Computed values

RbGeI3 (Pna21)
functional: a switching path (energies and Berry phases in r2SCAN+rVV10)
intrinsic coercive electric field Ec: 7.7 MV/cm

Nb3SI7 (C2/m)
functional: a symmetry test for polarity (on r2SCAN+D4's structure)
intrinsic coercive electric field Ec: 0 MV/cm

orthorhombic F3LiMn (Pnma)
functional: a symmetry test for polarity (on r2SCAN+U's structure)
intrinsic coercive electric field Ec: 0 MV/cm

orthorhombic BaO48Pb14SnTi16 (Pmm2)
functional: a switching path (energies and Berry phases in r2SCAN)
intrinsic coercive electric field Ec: 5.2 MV/cm

tetragonal BaFe2Nb2O12Pb3 (P42nm)
functional: a switching path (energies and Berry phases in r2SCAN)
intrinsic coercive electric field Ec: 3.7 MV/cm

monoclinic Bi8Mo2O24TeW (P21)
functional: a switching path (energies and Berry phases in r2SCAN)
intrinsic coercive electric field Ec: 9.6 MV/cm

monoclinic CuIn5K4Se10 (Cc)
functional: a switching path (energies and Berry phases in r2SCAN)
intrinsic coercive electric field Ec: 25.6 MV/cm